Within r2SCAN+rVV10, ScInS3 in P3m1 is found to have a density of 3.63 g/cm³, an energy above competing phases of 52 meV/atom and a cohesive energy of 4.66 eV/atom.
Zn₇CdRh₈Sb₈ in Immm was studied in r2SCAN+rVV10, where its density equals 8.82 g/cm³, its energy above competing phases equals 79 meV/atom, its cohesive energy equals 3.80 eV/atom and its states at Fermi level equals 0.59 per eV per atom.